Simulation summary

AlSe (space group P63/mmc), at 600 K | r2SCAN+rVV10 | median MFP of heat-carrying phonons 45 nm | median group speed of heat-conducting phonon modes 2.4 km s⁻¹ | median phonon scattering time for heat-carrying modes 17 ps
BaTaNbS6 (space group P3), at 300 K | r2SCAN+rVV10 | median MFP of heat-carrying phonons 9.0 nm | median group speed of heat-conducting phonon modes 1.7 km s⁻¹ | median phonon scattering time for heat-carrying modes 5.0 ps
monoclinic MnAsS$_{4}$ (space group #12), at a temperature of 600 K | r2SCAN+rVV10 | median MFP of heat-carrying phonons 26 nm | median group speed of heat-conducting phonon modes 3.6 km s⁻¹ | median phonon scattering time for heat-carrying modes 6.0 ps
orthorhombic CaMg$_{2}$CrN$_{4}$ (space group #31), at a temperature of 600 K | r2SCAN | median MFP of heat-carrying phonons 33 nm | median group speed of heat-conducting phonon modes 3.9 km s⁻¹ | median phonon scattering time for heat-carrying modes 6.6 ps
orthorhombic TaNiS$_{5}$ (space group #63), at a temperature of 600 K | r2SCAN+rVV10 | median MFP of heat-carrying phonons 23 nm | median group speed of heat-conducting phonon modes 2.7 km s⁻¹ | median phonon scattering time for heat-carrying modes 6.0 ps
orthorhombic MgRuO$_{4}$ (space group #30), at a temperature of 300 K | r2SCAN | median MFP of heat-carrying phonons 28 nm | median group speed of heat-conducting phonon modes 3.7 km s⁻¹ | median phonon scattering time for heat-carrying modes 6.2 ps
rhombohedral Cu$_{2}$Cr$_{3}$SnS$_{8}$ (space group #166), at a temperature of 600 K | r2SCAN | median MFP of heat-carrying phonons 110 nm | median group speed of heat-conducting phonon modes 2.9 km s⁻¹ | median phonon scattering time for heat-carrying modes 31 ps
cubic CuCo$_{4}$GaS$_{8}$ (space group #216), at a temperature of 600 K | r2SCAN | median MFP of heat-carrying phonons 74 nm | median group speed of heat-conducting phonon modes 3.5 km s⁻¹ | median phonon scattering time for heat-carrying modes 19 ps
La4CuO7 (space group C2/m), at 600 K | r2SCAN | median MFP of heat-carrying phonons 11 nm | median group speed of heat-conducting phonon modes 2.8 km s⁻¹ | median phonon scattering time for heat-carrying modes 3.6 ps
MgGeP2 (space group I-42d), at 300 K | r2SCAN | median MFP of heat-carrying phonons 200 nm | median group speed of heat-conducting phonon modes 3.2 km s⁻¹ | median phonon scattering time for heat-carrying modes 54 ps
trigonal AgWSbO$_{6}$ (space group #163), at a temperature of 300 K | r2SCAN | median MFP of heat-carrying phonons 8.4 nm | median group speed of heat-conducting phonon modes 2.2 km s⁻¹ | median phonon scattering time for heat-carrying modes 5.4 ps
DyPS₄ (space group I4₁/acd, No. 142), at T = 600 K | r2SCAN | median MFP of heat-carrying phonons 27 nm | median group speed of heat-conducting phonon modes 2.4 km s⁻¹ | median phonon scattering time for heat-carrying modes 9.2 ps